* orthorhombic Mg₅Mn₂O₈ [Immm, #71]: r²SCAN+U density 3.96 g/cm³, energy above competing phases 28 meV/atom
* normal spinel magnesium indium sulfide: HSE calculated band gap 2.75 eV
* LiPb3SiS4Br3 [P63]: HSE magnetic moment 0.00 μB/atom
* tetragonal In₄Ga₅P₉ [I4̄m2, #119]: r²SCAN density 4.44 g/cm³, energy above competing phases 28 meV/atom, cohesive energy 3.45 eV/atom
* tetragonal NaGdOs₃Si₃ [P4/nmm, #129], (001) surface plane: r²SCAN surface energy 0.24 J/m2
* cubic TlBaHfTaO₆ [F4̄3m, #216]: HSEsol calculated least direct gap 2.98 eV, density 9.74 g/cm³, energy above competing phases 16 meV/atom
* monoclinic KLiNi₆Sb₂O₁₂ [C2/m, #12]: r²SCAN+U (remark: the magnetic order is undecided) magnetic moment 0.18 μB/atom
* Hf3N4 [C2/m]: r²SCAN+rVV10 shear modulus 133 GPa, Young's modulus 330 GPa
* VMo2Si6 [Immm], (112) surface: r²SCAN surface energy 2.52 J/m2
* monoclinic HfNb₁₂Se₂₅ [Pm, #6]: r²SCAN+rVV10 (remark: the magnetic order is undecided) magnetic moment 0.19 μB/atom
* rhombohedral TiVO₃ [R3c, #161]: HSE calculated least direct gap 1.84 eV, density 4.74 g/cm³, energy above competing phases 21 meV/atom
* Ag3VSe4 [P-43m], neutral Ag vacancy, Ag-rich: r²SCAN formation energy 0.54 eV